DFT results

barium chromium niobium oxide (Ba2CrNbO6) (R-3m) was studied in r²SCAN, where its CO2 uptake by weight in the first reaction step equals 6.4 %.